{"compound": "Li2CdSn", "space_group": "F-43m", "method": "HSE06", "calculated energy band gap [eV]": 0.0}
{"compound": "tetragonal Zr₃P", "space_group": "No. 82", "method": "r2SCAN", "calculated energy band gap [eV]": 0.0}
{"compound": "BaPdMnGa", "space_group": "R3m", "method": "r2SCAN", "calculated energy band gap [eV]": 0.0}
{"compound": "monoclinic C₃H₉ISn", "space_group": "No. 11", "method": "HSE06+D3(BJ)", "calculated energy band gap [eV]": 5.0}
{"compound": "ScAlCl6", "system": "sheet, +3% biaxial strain in its plane", "method": "PBEsol", "calculated energy band gap [eV]": 3.8}
{"compound": "F", "space_group": "R-3m", "system": "at 2 GPa", "method": "HSE06+D3", "remark": "doubtful: two programs disagree under rVV10", "calculated energy band gap [eV]": 5.8}
{"compound": "tetragonal TiAu₄", "space_group": "No. 87", "system": "+3% uniaxial strain along [110]", "method": "r2SCAN", "calculated energy band gap [eV]": 0.0}
{"compound": "Ga2B3N5", "space_group": "Cm", "system": "+1.5% biaxial strain in the (010) plane, other dimensions held", "method": "HSE06", "calculated energy band gap [eV]": 4.1}
{"compound": "tetragonal CuAgHgSnTe₄", "space_group": "No. 82", "method": "BEEF-vdW", "calculated energy band gap [eV]": 0.0}
{"compound": "tetragonal VRuCoAl", "space_group": "No. 99", "method": "PBEsol+DMFT", "calculated energy band gap [eV]": 0.0}
{"compound": "orthorhombic ordered La₂Ti₀.₅Zr₀.₅O₅", "space_group": "No. 38", "method": "rSCAN", "calculated energy band gap [eV]": 3.6}
{"compound": "KMnSb", "space_group": "P4/nmm", "method": "GW (G0W0 from HSE06)", "calculated energy band gap [eV]": 1.8}
{"compound": "NaMg2InSe4", "space_group": "Ama2", "method": "r2SCAN", "calculated energy band gap [eV]": 1.5}
{"compound": "trigonal Zr₂Sn₂PtSe₁₀", "space_group": "No. 156", "method": "PBEsol0", "remark": "doubtful: the step to a band edge, which was taken from another method's bands, may not hold here", "calculated energy band gap [eV]": 1.2}
{"compound": "monoclinic C₃₂H₁₆O₆", "space_group": "No. 14", "system": "at 2 GPa", "method": "LDA", "calculated energy band gap [eV]": 0.7}
{"compound": "triclinic V₂WSiGe₅", "space_group": "No. 1", "system": "-2.4% uniaxial strain along [010]", "method": "HSE06", "calculated energy band gap [eV]": 0.0}